Calculated properties

DFT (r2SCAN) predicts that La2TiRh4Si3 (space group P-4m2) has a mean Bader charge (La) of 1.53 e, a mean Bader charge (Ti) of 1.30 e, a mean Bader charge (Rh) of -1.20 e and a mean Bader charge (Si) of 0.15 e. In experiments on Sc2SiO5 (monoclinic C2/c), the refractive index is 1.84 (single crystal, middle principal value). r2SCAN shifted to the HSE06 gap gives Sc2SiO5 (space group I41/amd) a refractive index at long wavelengths of 1.80, an electronic permittivity of 3.24, a refractive index at 589 nm of 1.83, a birefringence at long wavelengths of 0.058, a birefringence at 589 nm of 0.060 and a Abbe number of 44. r2SCAN+U gives triclinic NpCaLi2Cl8 (space group P-1) an energy above hull of 24 meV/atom and a density of 2.88 g/cm³. DFT (r2SCAN) predicts that Sc2Nb3Si3 (space group Amm2) has a colour CIELAB (L*) of 78, a colour CIELAB (a*) of 0.00, a colour CIELAB (b*) of 5 and a colour CIELAB (C*) of 5. DFT (r2SCAN) gives orthorhombic SnCuCo2Ge (space group Pmma) an electrons per atom (filled shells, Co 3d) of 8.0, a band centre from the Fermi level (filled shells, Co 3d) of -1.89 eV, an electrons per atom (filled shells, Cu 3d) of 9.7, a band centre from the Fermi level (filled shells, Cu 3d) of -3.30 eV, an electrons per atom (filled shells, Sn 5s) of 1.4 and a band centre from the Fermi level (filled shells, Sn 5s) of -8.24 eV. DFT (r2SCAN) predicts that orthorhombic Sn2Co3CuS8 (space group Imm2) has a field gradient Vzz (Cu) of 1.74 ×10²¹ V/m², a field gradient's asymmetry (Cu) of 0.39, a quadrupole coupling size (Cu) of 9.23 MHz, a highest NQR line (Cu) of 4.73 MHz, a field gradient Vzz (Sn) of -3.86 ×10²¹ V/m² and a field gradient's asymmetry (Sn) of 0.47. hybrid DFT (HSE06) gives monoclinic V3PbTl2F12 (space group C2/m) a calculated gap of one spin of 3.59 eV. DFT (r2SCAN) gives cuspidine-type Ga2Pr4O9 an electrons per atom (filled shells, Pr 5d) of 1.2, a band centre from the valence band top (filled shells, Pr 5d) of -1.83 eV, an electrons per atom (filled shells, Ga 4s) of 0.5, a band centre from the valence band top (filled shells, Ga 4s) of -4.89 eV, an electrons per atom (filled shells, Ga 4p) of 0.8 and a band centre from the valence band top (filled shells, Ga 4p) of -2.68 eV. DFT (r2SCAN) predicts that tetragonal Au2La5Sb (space group I4/mcm) has a states at the Fermi level of 0.93 per eV per atom. r2SCAN+rVV10 gives orthorhombic Bi3Co2La7 (space group Cmmm) an electrons per atom (filled shells, Bi 6s) of 1.7, a band centre from the Fermi level (filled shells, Bi 6s) of -10.86 eV, an electrons per atom (filled shells, Bi 6p) of 3.7 and a band centre from the Fermi level (filled shells, Bi 6p) of -2.44 eV. DFT (r2SCAN) gives orthorhombic AlHf2Sc2 (space group Cmcm) a mean Bader basin volume (Sc) of 17.2 Å³, a mean Bader basin volume (Hf) of 22.8 Å³ and a mean Bader basin volume (Al) of 25.4 Å³. r2SCAN+rVV10 predicts that orthorhombic BiEuSb (space group Cmcm) has a states at the Fermi level per eV per atom of its element (Eu 5d) of 0.21, a states at the Fermi level per eV per atom of its element (Eu 4f) of 0.45, a states at the Fermi level per eV per atom of its element (Bi 6s) of 0.034, a states at the Fermi level per eV per atom of its element (Bi 6p) of 0.34, a states at the Fermi level per eV per atom of its element (Sb 5s) of 0.014 and a states at the Fermi level per eV per atom of its element (Sb 5p) of 0.21. r2SCAN+rVV10 gives monoclinic Tl5SbSe6 (space group C2/m) a permittivity at 633 nm (ε1) of 15 and a permittivity at 633 nm (ε2) of 16. r2SCAN+rVV10 gives C11H9FN2O5 (space group P-1) a mean Bader charge (C) of 0.61 e, a mean Bader charge (H) of 0.32 e, a mean Bader charge (O) of -1.24 e, a mean Bader charge (N) of -1.34 e and a mean Bader charge (F) of -0.68 e. DFT (r2SCAN) predicts that orthorhombic TaCuO3 (space group Pnma) has a nearest neighbours (Cu–O) of 1.96 Å and a nearest neighbours (Ta–O) of 1.99 Å. DFT (r2SCAN) gives tetragonal Ag6BO8S (space group I41/amd) an interband ε2 (3 eV) of 2.9 and an interband ε2 (5 eV) of 2.4. DFT (r2SCAN) predicts that tetragonal AuTi (space group P4/mmm) has an interband ε2 (0.5 eV) of 28, an interband ε2 (0.75 eV) of 27, an interband ε2 (1 eV) of 26, an interband ε2 (1.25 eV) of 19, an interband ε2 (1.5 eV) of 16 and an interband ε2 (2 eV) of 14. DFT (r2SCAN) gives LaB2O4Cl (space group P-1) a field gradient Vzz (La) of -7.83 ×10²¹ V/m², a field gradient's asymmetry (La) of 0.23, a quadrupole coupling size (La) of 39.0 MHz, a highest NQR line (La) of 8.31 MHz, a field gradient Vzz (Cl) of -3.51 ×10²¹ V/m² and a field gradient's asymmetry (Cl) of 0.59. DFT (r2SCAN) predicts that orthorhombic MgCuRbF6 (space group Imma) has a distance to the next valence band of its spin of 0.15 eV. DFT (r2SCAN) predicts that trigonal Ac2SeSF2 (space group P-3m1) has an electron density of states mass of 0.41 m_e, an effective density of conduction states at 300 K of 6.5e+18 per cm³, a distance to the next conduction band of 1.65 eV, a hole mass of 0.99 m_e, a hole density of states mass of 1.0 m_e and an effective density of valence states at 300 K of 2.6e+19 per cm³. DFT (r2SCAN) gives tetragonal PtIrYSi2 (space group P4/nmm) a resistivity times mean free path along worst axis of 59.3 ×10⁻¹⁶ Ω m². DFT (r2SCAN) gives La4MgSi3O13 (space group P63) an electrons per atom (filled shells, La 5d) of 1.1, a band centre from the valence band top (filled shells, La 5d) of -2.34 eV, an electrons per atom (filled shells, La 4f) of 0.2, a band centre from the valence band top (filled shells, La 4f) of -1.35 eV, an electrons per atom (filled shells, Si 3p) of 0.8 and a band centre from the valence band top (filled shells, Si 3p) of -3.69 eV. DFT (r2SCAN) predicts that Y2Zr3Ni2 (space group C2/m) has a nearest neighbours (Zr–Ni) of 2.57 Å and a nearest neighbours (Y–Ni) of 2.87 Å. DFT (r2SCAN) predicts that tetragonal Pt4Ni3Sb (space group I4/mmm) has a plasma frequency of 4.40 eV, a rms Fermi velocity of 3.31 ×10⁵ m/s, a resistivity times mean free path of 13.1 ×10⁻¹⁶ Ω m², a lowest plasma frequency of 4.23 eV, a highest plasma frequency of 4.71 eV and a resistivity times mean free path along best axis of 12.9 ×10⁻¹⁶ Ω m². DFT (r2SCAN) predicts that hexagonal CuZr3Hf3Sb2 (space group P-62m) has a volume of 21.2 Å³ per atom. DFT (r2SCAN) gives NaAc2PtO6 (space group P21/c) a site moments (Pt) of 0.32 μB. DFT (r2SCAN) predicts that rhombohedral Hf3PdS6 (space group R-3) has a shear modulus of 24.6 GPa, a Young's modulus of 65.1 GPa, a Poisson ratio of 0.32, a density of 6.73 g/cm³, a hydrostatic bulk modulus of 59.4 GPa and a universal anisotropy index of 5.6. DFT (r2SCAN) gives recoil-free γ-ray resonance absorption by ruthenium-99 in cubic Sn4Ru4Sr3 (space group I-43m) an isomer shift against Ru metal (Ru) of -0.42 mm/s, a quadrupole coupling (Ru) of -0.19 mm/s, a field gradient Vzz (Ru) of -2.46 ×10²¹ V/m² and a field gradient's asymmetry (Ru) of 0.00. DFT (r2SCAN) gives Pt4CuAl3 (space group I4/mmm) a states at the Fermi level of 0.19 per eV per atom. hybrid DFT (HSE06) predicts that monoclinic MnCaO2 (space group P21/m) has a calculated least direct gap of 4.06 eV. DFT (r2SCAN) gives Sr3Pt4Ge4 (space group Immm) a resistivity times mean free path along worst axis of 56.2 ×10⁻¹⁶ Ω m². hybrid DFT (HSE06) gives triclinic ordered ReSe0.5S1.5 (space group P-1) a calculated band gap of 1.62 eV.